Simulation summary

At the B3LYP-D4/C-PCM level, the first transition state in the aqueous cleavage of the B-O bond of B(OH)F-OSi(OH)3 (a cluster model of borosilicate glass) by F⁻ with NH4⁺ (3 further explicit waters, etchant at 1 mol/L, its parts already together, associative path; at this point: B-F forms) shows a B-O distance (bond to the leaving group) of 1.373 Å, a magnitude of the imaginary frequency of 187 cm-1, a B-F distance (forming bond) of 2.061 Å and an angle between the forming bond and the bond to the leaving group of 98 degrees.
At the B3LYP-D4/C-PCM level, the intermediate in the aqueous cleavage of the B-O bond of B(OH)F-OSi(OH)3 (a cluster model of borosilicate glass) by two HF (3 further explicit waters, etchant at 1 mol/L, its parts already together, associative path; at this point: adduct) shows a B-O distance (bond to the leaving group) of 1.428 Å.